Q: What does optB88-vdW give for a Pb dopant on a Sb site in Ti6VSb2 (P-62m) (substituted fraction x = 1/6)?
A: The density of states within about 0.4 eV of the Fermi energy is 1.085 states/eV per atom.

Q: What does HSE06 give for Bi substituting for Nb in Ti3NbN4 (Pm-3m) (1 in 4)?
A: The density of states within about 0.4 eV of the Fermi energy is 0.290 states/eV per atom.

Q: What does MACE-MPA-0 (machine-learned potential) give for a neutral Cd-on-S antisite defect in MgCdS2 (P-4m2) (relative to the pure elements, supercell of 32 atoms)?
A: The defect formation enthalpy ΔH_f is 3.8 eV.

Task: estimate the HSEsol result for the (10-10) face of MoCo5 (P-62m) (slab thickness = 7.5 Å).
Answer: calculated bandgap 0.0 eV

Q: What does r2SCAN+SOC give for the (010) surface of Mg2GaGe (P21/m) (7.9 Å film) (remark: doubtful: it includes the strain energy of another functional's geometry)?
A: The surface energy per unit area is 0.9 J m-2.

Task: estimate the v2-sregTM result for NdCuSi (P6_3/mmc).
Answer: net magnetic moment μ 1.0 μB per atom

Task: estimate the PBEsol result for Co2NiPd (Pmm2) (remark: doubtful).
Answer: MAE (positive for easy axis) 0.103 meV/atom and magnetocrystalline anisotropy energy density (positive for an easy axis) 1.427 MJ/m³

Task: estimate the PBEsol result for a neutral He interstitial defect in Ca5Ga2Al (Fmmm) (relative to the pure elements, supercell of 32 atoms).
Answer: defect formation enthalpy ΔH_f 0.6 eV